Computed values

grain boundary diffusion of Ta along the Σ5 (310)[001] symmetric tilt grain boundary in fcc Cu | RPBE (remark: the same calculation in r2SCAN missed its lab check) | solute segregation energy from the preferred site in bulk copper (negative for binding): -0.82 eV